Computed values

O6 Pb3 Sn1 in R3̄, No. 148
functional: r²SCAN
bulk modulus B: 114 GPa

BaSrCu in I4mm
functional: HSE
bulk modulus B: 16 GPa

Ga1 Na2 Se6 Tl1 in Cm, No. 8
functional: GGA-PBEsol
bulk modulus B: 20 GPa

BaRh2Ga in R-3m
functional: GGA-PBEsol
bulk modulus B: 76 GPa

Fe1 Li1 O6 Ti2 in R3, No. 146
functional: MACE-MPA-0 (machine-learned potential)
remark: not the ground state
bulk modulus B: 135 GPa

Ir4 Mg3 Ta1 in P4/mmm, No. 123
functional: SevenNet-0 (machine-learned potential)
bulk modulus B: 165 GPa

Cd1 Mg2 S5 Zn2 in I4̄m2, No. 119
functional: PET-MAD-S 1.6+D3(BJ) (machine-learned potential)
bulk modulus B: 68 GPa

VNi in P4/mmm
functional: HSE
bulk modulus B: 228 GPa

Hf1 Ir2 Sc2 in P3̄m1, No. 164
functional: GGA-PBEsol
bulk modulus B: 145 GPa

Hf3Sc2Zn in P4/mmm
functional: GGA-PBEsol
bulk modulus B: 90 GPa

Ca1 Ir1 Ru1 Si2 in I4̄m2, No. 119
functional: MACE-MPA-0 (machine-learned potential)
bulk modulus B: 117 GPa

In4 Mg1 O8 Zn1 in R3m, No. 160
functional: PET-MAD-S 1.6 (machine-learned potential)
bulk modulus B: 156 GPa

CoNiRu4 in P4/mmm
functional: MACE-MPA-0 (machine-learned potential)
bulk modulus B: 250 GPa

Ag2 Ba1 Ni3 in P6/mmm, No. 191
functional: HSE
remark: doubtful: a missing or small moment may come from starting with too little spin, or none
bulk modulus B: 84 GPa

Mn2Fe2Ni in I4mm
functional: MEAM (force field)
bulk modulus B: 157 GPa

Cs1 F6 Hf1 Li1 in P312, No. 149
functional: SevenNet-0 (machine-learned potential)
bulk modulus B: 21 GPa

Pt7Au in Fm-3m
functional: PET-OMat-S (machine-learned potential)
bulk modulus B: 234 GPa

As1 I3 Zn3 in Pm, No. 6
functional: GGA-PBEsol
bulk modulus B: 26 GPa

HfZrTiN2 in R3m
functional: GGA-PBEsol
bulk modulus B: 210 GPa

Ir1 Ru4 Ti3 in R3̄m, No. 166
functional: GGA-PBEsol
bulk modulus B: 252 GPa

Zr2Pt2GeSi in R3m
functional: GGA-PBEsol
bulk modulus B: 163 GPa

Al1 Ga1 In1 N3 in P3m1, No. 156
functional: GGA-PBEsol
bulk modulus B: 168 GPa

Nb3 Ta1 in P4/nmm, No. 129
functional: GGA-PBEsol
bulk modulus B: 188 GPa

B1 Li1 O4 Sn1 in I4̄, No. 82
functional: optPBE-vdW
bulk modulus B: 81 GPa

Ba4 Cu1 O6 Pd1 in C2/m, No. 12
functional: PET-OMat-S (machine-learned potential)
bulk modulus B: 83 GPa

Hf1 Mg2 N4 Ti1 in P2/m, No. 10
functional: GGA-PBEsol
bulk modulus B: 202 GPa

C1 Cu1 N1 Te1 in R3m, No. 160
functional: GGA-PBEsol
bulk modulus B: 42 GPa

Al1 F4 Ga3 O4 in P6̄m2, No. 187
functional: SevenNet-0 (machine-learned potential)
bulk modulus B: 146 GPa

Gd1 I6 In2 Rb1 in R3, No. 146
functional: GGA-PBEsol
bulk modulus B: 11 GPa

Sn1 Ti2 in P6₃/mmc, No. 194
functional: GGA-PBEsol
bulk modulus B: 126 GPa

Al3 Ga2 P5 in Imm2, No. 44
functional: r²SCAN
bulk modulus B: 90 GPa

Hf1 Mg2 Pd4 Sc1 Sr2 in C222, No. 21
functional: GGA-PBEsol
bulk modulus B: 70 GPa